DFT results

r2SCAN+rVV10 shifted to the HSE06 gap predicts that C11H13F3O7 in #4 has a refractive index n for 589 nm light polarised at 8° to the c axis of 1.49, a refractive index nb at 589 nm of 1.52 and a refractive index at 589 nm nearly normal to the bc plane of 1.57. r2SCAN+U shifted to the HSE06 gap gives Cs2NaNiF6 in #12 a refractive index nb at 589 nm of 1.56, a n(589 nm) nearly ⊥ ab of 1.58 and an index of refraction at 8° to the a-axis for a wavelength of 589 nm of 1.59. r2SCAN shifted to the HSE06 gap predicts that Sr3HgPtO6 in #167 has a refractive index at 589 nm (E ⊥ c) of 2.19 and a real part of the refractive index for E ∥ c at 589 nm of 2.44. r2SCAN+rVV10 shifted to the HSE06 gap predicts that Cs4SrSn3Se9 in #146 has a refractive index at 589 nm (E ⊥ c) of 2.48 and a real part of the refractive index for E ∥ c at 589 nm of 2.42. r2SCAN shifted to the HSE06 gap predicts that SrPd(PO4)2 in #147 has a refractive index at 589 nm (E ⊥ c) of 2.17 and a real part of the refractive index for E ∥ c at 589 nm of 2.31. r2SCAN shifted to the HSE06 gap gives SrAg(HF2)F4 in P-1 a refractive index n for 589 nm light polarised at 34° to the c axis of 1.43, a refractive index for 589 nm light polarised at an angle of 44° to the b-axis of 1.73 and a refractive index for 589 nm light polarised at an angle of 50° to the b-axis of 1.78. r2SCAN shifted to the HSE06 gap predicts that CuZnF5 in #15 has a refractive index for 589 nm light polarised at an angle of 43° to the b-axis of 1.86, a refractive index for 589 nm light polarised at an angle of 47° to the b-axis of 1.92 and a refractive index n for 589 nm light polarised at 23° to the c axis of 2.06. r2SCAN+rVV10 shifted to the HSE06 gap gives ZnSnSbP in I212121 a refractive index for 589 nm light polarised parallel to the a-axis of 4.31, a refractive index nb at 589 nm of 4.39 and a real part of the refractive index for E ∥ c at 589 nm of 4.52. r2SCAN+rVV10 shifted to the HSE06 gap predicts that Sr2MgBr6 in #14 has an index of refraction at 24° to the a-axis for a wavelength of 589 nm of 1.89, a refractive index n for 589 nm light polarised at 58° to the c axis of 1.89 and a refractive index nb at 589 nm of 1.90. r2SCAN shifted to the HSE06 gap predicts that Rb2RhU3O12 in #166 has a refractive index at 589 nm (E ⊥ c) of 2.34 and a real part of the refractive index for E ∥ c at 589 nm of 2.18. r2SCAN shifted to the HSE06 gap gives Ac2TcO5 in #87 a refractive index at 589 nm (E ⊥ c) of 2.64 and a real part of the refractive index for E ∥ c at 589 nm of 2.57. r2SCAN+rVV10 shifted to the HSE06 gap predicts that CsMgScSe3 in #11 has a refractive index n for 589 nm light polarised at 34° to the c axis of 2.26, an index of refraction at 56° to the a-axis for a wavelength of 589 nm of 2.43 and a refractive index nb at 589 nm of 2.43.